{"formula": "trigonal SrLaIrO6", "sg": "P-31c, no. 163", "xc": "HSE06 hybrid DFT", "largest magnitude of the magnetisation integrated over one Ir-centred atomic sphere [μB]": 0.80, "largest magnitude of the magnetisation integrated over one O-centred atomic sphere [μB]": 0.22}